Q: What does DFT (r2SCAN) give for Pu2Pd2In intermetallic [P4/mbm] (remark: not the ground state)?
A: The N(E) within ~0.2 eV of E_F is 1.135 states/eV per atom, the spin polarisation of the electronic states near the Fermi level is 49.87 % and the largest local spin magnetic moment μ_spin is 5.146 μB.